Computed values

Within B2GP-PLYP-D3(BJ)//ωB97X-D3(BJ), the process CrO(OH)(g) + e⁻ → Cr(OH)(g) + O⁺(g) + 2e⁻ (remark: not checked against measurements) is found to have a thermochemical threshold at 0 K of 19.07 eV.

a single interstitial W atom in a-Ru37Ta37N26 (inserted into the largest voids, then relaxed, average over sites) was studied in RPBE on r²SCAN geometries (remark: not checked against measurements; a learned potential made the glass), where its insertion energy relative to bulk W equals 1.25 eV.

the bimolecular gas-phase exchange MoF5 + BH3 → MoHF4 + BH2F was studied in ωB97X-D3(BJ), where its Mo-H bond length in the first product (bond formed by the reaction) equals 1.65 Å, its Mayer bond order (MBO) of the newly formed Mo–H bond in the first product equals 0.97, its net atomic charge of Mo in the first product by Hirshfeld partitioning equals 0.96 e, its new B–F bond length in the second product equals 1.32 Å, its Mayer bond order (MBO) of the newly formed B–F bond in the second product equals 1.21 and its Hirshfeld atomic charge of B in the second reaction product equals 0.26 e.

an isolated pair of neutral S and As atoms (lowest electronic state found, relative to the separate atoms) was studied in scalar-relativistic PBE0 (remark: not checked against measurements), where its potential energy of interaction with the atoms 0.5 Å apart equals 1051.2 eV, its potential energy of interaction with the atoms 0.6 Å apart equals 580.3 eV, its potential energy of interaction with the atoms 0.7 Å apart equals 334.8 eV, its potential energy of interaction with the atoms 0.8 Å apart equals 206.5 eV, its potential energy of interaction with the atoms 0.9 Å apart equals 133.5 eV and its potential energy of interaction with the atoms 1 Å apart equals 87.83 eV.

Within transition-state theory with Eckart tunneling on ωB97M-V//ωB97X-D3(BJ), the gas-phase abstraction Cu(iPr-amd) + H → Cu(CH3CH(CH3)NC(CH2)NCH(CH3)CH3) + H2 (iPr-amd: N,N'-diisopropylacetamidinate) (remark: not checked against measurements) is found to have a common logarithm of the limiting high-pressure reaction probability per collision at 100 °C of -6.6, a common logarithm of the limiting high-pressure reaction probability per collision at 200 °C of -5.8, a common logarithm of the limiting high-pressure reaction probability per collision at 300 °C of -5.3 and a common logarithm of the limiting high-pressure reaction probability per collision at 400 °C of -4.8.

An O atom (bonded to 2 Ga and 1 Zn; 3.64 Å from the defect) at an O vacancy (charge +2; the missing O was bonded to 1 Ga and 3 Zn; nearest metals Ga at 2.3 Å, Zn at 2.6 Å, Zn at 3.1 Å, Zn at 3.5 Å and Ga at 3.6 Å) in low-density amorphous InGaZnO4 (5.53 g/cm³) was studied in HSE06 on r²SCAN geometries (remark: such values missed their lab check; a learned potential made the glass), where its ¹⁷O C_Q equals 5.30 MHz.

a single Ir adatom on 4H-SiC(0001), with one H on each top Si atom was studied in r²SCAN+rVV10 (remark: the adatom is metastable, as it's lower once it enters or rearranges the surface; it has partly or wholly broken a bond of the surface), where its nearest-neighbour distance to H at the preferred adsorption site equals 1.58 Å, its adatom height at the lowest-energy site, relative to the outermost atom of the clean surface equals 0.42 Å, its Bader charge in the most favourable adsorption site equals -0.53 e and its adatom local spin magnetic moment, magnitude, by Hirshfeld analysis at the energetically most favorable site equals 0.73 μ_B.

Within r²SCAN with HSE06 band edges, Pb_La in hexagonal La2O3 (remark: this method missed its lab check) is found to have a highest stable charge state of 1 e and a lower limit of the stable charge states of -1 e.